Within DFT (r2SCAN), orthorhombic PtSnTe in Pca2_1 is found to have a mass density of 10.46 g/cm3, a decomposition energy ΔEd (compound minus competing phases) of -93 meV per atom, an atomisation energy per atom of 4.28 eV/atom and a density of states at the Fermi level of 0.02 per eV per atom.
trigonal Ta9B19N25 in P3 was studied in DFT (r2SCAN), where its mass density equals 8.72 g/cm3, its atomisation energy per atom equals 6.90 eV/atom and its density of states at the Fermi level equals 0.159 per eV per atom.
Within DFT (r2SCAN), tetragonal La5Mn3N8 in P4/mmm is found to have a mass density of 6.55 g/cm3, a decomposition energy ΔEd (compound minus competing phases) of 54 meV per atom, an atomisation energy per atom of 5.41 eV/atom and a density of states at the Fermi level of 0.17 per eV per atom.
monoclinic TiTa3N6 in Cm was studied in DFT (r2SCAN), where its mass density equals 9.19 g/cm3, its decomposition energy ΔEd (compound minus competing phases) equals 58 meV per atom, its atomisation energy per atom equals 7.08 eV/atom and its density of states at the Fermi level equals 0.10 per eV per atom.
Within DFT (r2SCAN), BaCoO3 in Pm-3m is found to have a mass density of 6.74 g/cm3, a decomposition energy ΔEd (compound minus competing phases) of 194 meV per atom, an atomisation energy per atom of 4.92 eV/atom and a density of states at the Fermi level of 0.51 per eV per atom. In experiments on BaCoO3 (BaNiO3 type, P63/mmc), the density is 6.1 g/cm³.
tetragonal BaCo2Ge2 in I4/mmm was studied in DFT (r2SCAN), where its mass density equals 6.59 g/cm3, its atomisation energy per atom equals 4.18 eV/atom and its density of states at the Fermi level equals 0.291 per eV per atom.
monoclinic MgMn2Rh2P4 in P2_1/m was studied in DFT (r2SCAN), where its mass density equals 5.79 g/cm3, its decomposition energy ΔEd (compound minus competing phases) equals 98 meV per atom, its atomisation energy per atom equals 4.26 eV/atom and its density of states at the Fermi level equals 0.33 per eV per atom.
Within DFT (r2SCAN), Mn2Hf(CN2)N2 in P2/c is found to have a mass density of 6.57 g/cm3, a decomposition energy ΔEd (compound minus competing phases) of 72 meV per atom and an atomisation energy per atom of 5.74 eV/atom.
monoclinic Ru2AgP3 in Pm was studied in r²SCAN+rVV10, where its mass density equals 7.60 g/cm3, its decomposition energy ΔEd (compound minus competing phases) equals 84 meV per atom, its atomisation energy per atom equals 5.01 eV/atom and its density of states at the Fermi level equals 0.23 per eV per atom.
monoclinic Mg4(BH4)(BO3)2F in C2/c was studied in r²SCAN+rVV10, where its mass density equals 1.70 g/cm3, its decomposition energy ΔEd (compound minus competing phases) equals 75 meV per atom and its atomisation energy per atom equals 5.09 eV/atom.
Within DFT (r2SCAN), orthorhombic Rh3Si in Pmma is found to have a mass density of 10.42 g/cm3, an atomisation energy per atom of 5.56 eV/atom and a density of states at the Fermi level of 1.047 per eV per atom.
Within r²SCAN+rVV10, cubic Mn2TiGe in Fm-3m is found to have a mass density of 6.93 g/cm3, a decomposition energy ΔEd (compound minus competing phases) of 151 meV per atom, an atomisation energy per atom of 4.28 eV/atom and a density of states at the Fermi level of 0.54 per eV per atom.
Within r²SCAN+rVV10, monoclinic Cu3VS3 in Cm is found to have a mass density of 4.52 g/cm3, a decomposition energy ΔEd (compound minus competing phases) of 111 meV per atom, an atomisation energy per atom of 4.35 eV/atom and a density of states at the Fermi level of 0.14 per eV per atom.
Within DFT (r2SCAN), rhombohedral B6C in R-3m is found to have a mass density of 2.54 g/cm3, a decomposition energy ΔEd (compound minus competing phases) of 114 meV per atom, an atomisation energy per atom of 6.38 eV/atom and a density of states at the Fermi level of 0.11 per eV per atom.
Within r²SCAN+rVV10, monoclinic CuSc2Te2F4 in P2_1/c is found to have a mass density of 4.33 g/cm3, a decomposition energy ΔEd (compound minus competing phases) of 35 meV per atom, an atomisation energy per atom of 5.13 eV/atom and a density of states at the Fermi level of 0.11 per eV per atom.
Within DFT (r2SCAN), rhombohedral MgGaZrN3 in R3m is found to have a mass density of 5.43 g/cm3, a decomposition energy ΔEd (compound minus competing phases) of 93 meV per atom and an atomisation energy per atom of 5.30 eV/atom.
Within DFT (r2SCAN), monoclinic ScGe3N5 in P2_1/m is found to have a mass density of 5.01 g/cm3, a decomposition energy ΔEd (compound minus competing phases) of 40 meV per atom and an atomisation energy per atom of 4.97 eV/atom.
LiHfPtAl in F-43m was studied in DFT (r2SCAN), where its mass density equals 10.92 g/cm3 and its atomisation energy per atom equals 5.27 eV/atom.
Cs2SrSi4 in P213 was studied in DFT (r2SCAN), where its mass density equals 3.25 g/cm3, its decomposition energy ΔEd (compound minus competing phases) equals 58 meV per atom and its atomisation energy per atom equals 3.34 eV/atom.
tetragonal TaMo4C in P4/mmm was studied in DFT (r2SCAN), where its mass density equals 11.03 g/cm3, its decomposition energy ΔEd (compound minus competing phases) equals 104 meV per atom, its atomisation energy per atom equals 6.48 eV/atom and its density of states at the Fermi level equals 0.73 per eV per atom.
Within r²SCAN+rVV10, orthorhombic Ba2WS5 in Pnma is found to have a mass density of 4.94 g/cm3, a decomposition energy ΔEd (compound minus competing phases) of 35 meV per atom and an atomisation energy per atom of 5.09 eV/atom.
trigonal GaHfN in P3m1 was studied in DFT (r2SCAN), where its mass density equals 10.43 g/cm3, its decomposition energy ΔEd (compound minus competing phases) equals 361 meV per atom, its atomisation energy per atom equals 5.58 eV/atom and its density of states at the Fermi level equals 0.30 per eV per atom.
orthorhombic RuWO4 in Cmm2 was studied in r²SCAN+rVV10, where its mass density equals 8.91 g/cm3 and its atomisation energy per atom equals 6.22 eV/atom.
hexagonal Ba2SmMgN3 in P-6m2 was studied in DFT (r2SCAN), where its mass density equals 5.88 g/cm3 and its decomposition energy ΔEd (compound minus competing phases) equals 245 meV per atom.